Simulation summary

When Li2MnCoAs2 (space group P-4m2) is calculated with PET-OMat-S (machine-learned potential), the GH is 34.39 GPa, the Young's modulus E in the Hill approximation is 86.92 GPa, the C11 is 122.3 GPa, the C12 is 44.81 GPa, the C13 is 32.04 GPa and the C33 is 95.87 GPa.
When WMoTe4 (space group #187) is calculated with optB88-vdW, the GH is 25.08 GPa, the Young's modulus E in the Hill approximation is 61.47 GPa, the C11 is 119.8 GPa and the C12 is 32.41 GPa.
When Rb3NaF4 (space group #221) is calculated with DFT (PBEsol), the GH is 16.10 GPa, the Young's modulus E in the Hill approximation is 41.34 GPa, the ω_max(Γ) of the simulation cell is 214.3 1/cm, the ν_VRH is 0.284, the speed of sound (longitudinal, polycrystalline) is 3.840 km s⁻¹ and the transverse sound velocity vt of the polycrystalline aggregate is 2.110 km s⁻¹.
We ran GFN1-xTB (tight binding) on InGa3Al3P7 (space group Cm) and found that its GH is 35.91 GPa, its Young's modulus E in the Hill approximation is 92.15 GPa, its ν_VRH is 0.283 and its calculated Vickers hardness (empirical relation) is 5.423 GPa.